crystal & space group & case & theory & density of states N(E) averaged over approximately E$_F$ ± 0.4 eV [states/eV per atom] \\
\hline
NbW3Se4Te4 & Pm & neutral Te vacancy (site 2 of 4), 24-atom cell & OFR2 & 0.435 \\
AlTi$_2$C MAX phase & - & substitutional Cr on the Ti site, 1 in 16 & r2SCAN+rVV10 & 0.395 \\
Os$_7$Yb$_4$Ge$_6$ & Im$\bar{3}$m & substitutional La on the Yb site, 1 in 8 & HSE06 & 0.556 \\
GaCu$_2$La$_2$ & C2/m & neutral vacancy on the La sublattice, 35-atom cell & HSE06 & 0.589 \\
Pd$_2$Y$_3$ & R$\bar{3}$ & neutral native Pd interstitial, 30-atom cell & HSE06 & 0.732 \\
AlCu$_2$Ti & Fm$\bar{3}$m & - & LDA & 0.461 \\
Mo$_4$NbTa$_2$Ti & R$\bar{3}$m & - & HSE03 & 0.882 \\
ZnRhScMg & F$\bar{4}$3m & - & PBEsol & 0.613 \\